Compound & System & Functional & Remark & IIR per cell (E ⊥ surface) [km/mol] \\
\hline
(101) surface of α-cristobalite SiO₂ with 4.9 Q³ silanols/nm² & band of the symmetric Si-C stretch of CH3 bonded to Si (mixed with the symmetric Si-O stretch of O bonded to two Si; motion of the slab's own bonds; one mode per cell) at the reacting site after the step O-H* + SiMe3(NC4H8) → O-SiMe2(NC4H8)* + CH4, supercell cross-section 1.6 nm² & r2SCAN+rVV10 & not checked against measurements; the product may have lower forms; less sure, as it couples to atoms that were held & 7.5 \\